Calculated properties

## a parallel bilayer of InSe midway between AbbA BccB and AbbA CaaC stacking, under a vertical pressure of 2 GPa, sites lettered from the bottom, anions in capitals
LDA results
remark: not checked against measurements
energy (enthalpy) relative to AbbA BccB stacking: 46.13 meV per unit cell
vertical distance between the nearest atomic planes of adjacent layers: 2.762 Å